Crystal & Symmetry & System & Method & Remark & Result \\
\hline
Sn₂ZrHf₂Te₁₀ & P3̄m1, No. 164 & - & HSE06+D3(BJ) & - & density of states N(E) averaged over approximately EF ± 0.4 eV 0.168 states/eV per atom \\
Ir₃Pd₃PtFe & Pmm2, No. 25 & ++− spin pattern & DFT-LDA & - & density of states N(E) averaged over approximately EF ± 0.4 eV 1.159 states/eV per atom; spin polarization ratio near the Fermi energy 1.25 %; max. atomic spin moment ms 2.569 Bohr magnetons; energy relative to the FM-initialized state -32.08 meV per Fe atom \\
Mo3GaC2 & P63/mmc & - & GGA-PBEsol & - & density of states N(E) averaged over approximately EF ± 0.4 eV 0.658 states/eV per atom; modulus of rigidity (Hill average) 115.1 GPa; Hill Young's modulus EH 297.4 GPa; single-crystal elastic constant C11 390.2 GPa; single-crystal elastic constant C12 170.7 GPa; single-crystal elastic constant C13 166.6 GPa \\
MnCuCo4Sn2 & P4/mmm & +1.5% biaxial strain in the (001) plane & r²SCAN & doubtful: it relaxed to a cell whose proportions differ from the given one's by over 8% & density of states N(E) averaged over approximately EF ± 0.4 eV 0.632 states/eV per atom; spin polarization ratio near the Fermi energy -29.95 %; max. atomic spin moment ms 3.570 Bohr magnetons; energy difference ΔE with respect to the unstrained lattice 2.924 meV/atom; average in-plane stress (σxx + σyy)/2 (tensile > 0) 2.437 GPa \\
Ba3Au2Zn2P4 & P-3m1 & at 4 GPa & v2-sregTM & - & density of states N(E) averaged over approximately EF ± 0.4 eV 0.185 states/eV per atom \\
Zr2CoSi3 & P63/mmc & - & r²SCAN & - & density of states N(E) averaged over approximately EF ± 0.4 eV 0.486 states/eV per atom \\
NbHfS₄ & P3̄m1, No. 164 & in the unit cell of HfNbSe₄ & r²SCAN+rVV10 & - & density of states N(E) averaged over approximately EF ± 0.4 eV 0.384 states/eV per atom \\
BiAsSe & Pnma & - & HSE & - & density of states N(E) averaged over approximately EF ± 0.4 eV 0.043 states/eV per atom \\
Cd₃Hg₂SnSe₆ & C2, No. 5 & in the unit cell of SnHg₂Zn₃Se₆ & HSE & - & density of states N(E) averaged over approximately EF ± 0.4 eV 0.109 states/eV per atom \\
Mo3RuIrPt & Amm2 & at 16 GPa & AM05 & - & density of states N(E) averaged over approximately EF ± 0.4 eV 0.746 states/eV per atom \\
BiLa₄S₇ & P4̄m2, No. 115 & under 2 GPa pressure & HSE & - & density of states N(E) averaged over approximately EF ± 0.4 eV 0.172 states/eV per atom \\
Bi2SbTe4 & Imma & - & r²SCAN & - & density of states N(E) averaged over approximately EF ± 0.4 eV 0.363 states/eV per atom \\
Mo₅Ge₃ & I4/mcm, No. 140 & uniaxial [001] strain of -1.5% & HSE & - & density of states N(E) averaged over approximately EF ± 0.4 eV 0.483 states/eV per atom \\
C14 Os₂Pu & - & - & GGA-PBEsol & - & density of states N(E) averaged over approximately EF ± 0.4 eV 2.175 states/eV per atom; spin polarization ratio near the Fermi energy 57.25 %; max. atomic spin moment ms 4.521 Bohr magnetons \\
W₆Ti₇ & R3̄m, No. 166 & - & rVV10 & - & density of states N(E) averaged over approximately EF ± 0.4 eV 1.153 states/eV per atom \\
Sb₃Te₄ & P6₃/m, No. 176 & - & GGA-PBEsol & - & density of states N(E) averaged over approximately EF ± 0.4 eV 0.509 states/eV per atom \\
V₂Sn₂PtS₁₀ & P3̄m1, No. 164 & - & DFT-LDA & doubtful: the average over energy may be far from the value at the Fermi level itself, and can even change the other way & density of states N(E) averaged over approximately EF ± 0.4 eV 0.391 states/eV per atom \\
Ga₂CdMgBa & F222, No. 22 & in the unit cell of BaMgZnGa₂ & GGA-PBEsol & - & density of states N(E) averaged over approximately EF ± 0.4 eV 0.444 states/eV per atom \\
Mo3Co4Ni5 & P4/mmm & -0.75% uniaxial strain along [110] & revTPSS & - & density of states N(E) averaged over approximately EF ± 0.4 eV 1.301 states/eV per atom \\
Zn₆AuMn & P4/mmm, No. 123 & spins antiparallel between neighbouring (001) planes & r²SCAN & - & density of states N(E) averaged over approximately EF ± 0.4 eV 0.298 states/eV per atom; max. atomic spin moment ms 3.519 Bohr magnetons \\
Pd₆Sc₃Lu₂Y & Immm, No. 71 & +1% [001] uniaxial strain, lateral dimensions fixed & r²SCAN & - & density of states N(E) averaged over approximately EF ± 0.4 eV 0.603 states/eV per atom; energy difference ΔE with respect to the unstrained lattice 0.960 meV/atom; uniaxial stress (+ tensile, − compressive) 1.554 GPa \\
Mg₅MnZrHf₅ & Imm2, No. 44 & in the unit cell of Hf₅ZrMnZn₅ & GGA-PBEsol & - & density of states N(E) averaged over approximately EF ± 0.4 eV 0.525 states/eV per atom \\
Hf6NO & P-3 & - & GGA-PBEsol & - & density of states N(E) averaged over approximately EF ± 0.4 eV 0.548 states/eV per atom; ΔE vs. R3̄ order 4.200 meV/atom \\
In₃Pd₄Co & P2/m, No. 10 & +1.6% (001) biaxial strain, out-of-plane dimension fixed & r²SCAN & - & density of states N(E) averaged over approximately EF ± 0.4 eV 0.389 states/eV per atom; max. atomic spin moment ms 1.976 Bohr magnetons; energy difference ΔE with respect to the unstrained lattice 7.664 meV/atom; average in-plane stress (σxx + σyy)/2 (tensile > 0) 4.479 GPa \\
FeO₂Br & C2/m, No. 12 & - & optPBE-vdW & - & density of states N(E) averaged over approximately EF ± 0.4 eV 0.846 states/eV per atom; max. atomic spin moment ms 3.681 Bohr magnetons \\
AgNiB₂Br₈ & P3̄m1, No. 164 & - & LDA+U & doubtful: the average over energy may be far from the value at the Fermi level itself, and can even change the other way & density of states N(E) averaged over approximately EF ± 0.4 eV 0.278 states/eV per atom \\
PtSSe & P3m1 & - & rev-vdW-DF2 & - & density of states N(E) averaged over approximately EF ± 0.4 eV 0.262 states/eV per atom \\
FeSrN₂ & Cmce, No. 64 & +2.25% (100) biaxial strain, out-of-plane dimension fixed & GGA-PBEsol & - & density of states N(E) averaged over approximately EF ± 0.4 eV 0.638 states/eV per atom; energy difference ΔE with respect to the unstrained lattice 9.759 meV/atom; average in-plane stress (σxx + σyy)/2 (tensile > 0) 4.743 GPa \\
NbMoSi2C4 & P3m1 & P3m1 order with 20% unlike pairs & HSE & - & density of states N(E) averaged over approximately EF ± 0.4 eV 0.308 states/eV per atom \\
Cr₂FeSrO₈ & P3̄m1, No. 164 & - & GGA-PBEsol & - & density of states N(E) averaged over approximately EF ± 0.4 eV 0.257 states/eV per atom; spin polarization ratio near the Fermi energy -97.85 %; modulus of rigidity (Hill average) 27.91 GPa; Hill Young's modulus EH 74.53 GPa; single-crystal elastic constant C11 135.3 GPa; single-crystal elastic constant C12 71.59 GPa \\
Nb₁₅Ti & Pm3̄m, No. 221 & +2.4% (110) biaxial strain, out-of-plane dimension fixed & MS1 & - & density of states N(E) averaged over approximately EF ± 0.4 eV 1.507 states/eV per atom \\
RhTa & Pnma, No. 62 & - & r²SCAN & - & density of states N(E) averaged over approximately EF ± 0.4 eV 0.730 states/eV per atom; relative energy vs. the Pmma polymorph 43.47 meV/atom \\